Computed values

With HSE06 hybrid DFT, we obtain for LiAgIn2Te4 (I-42m, no. 121) a calculated band gap Eg of 1.27 eV.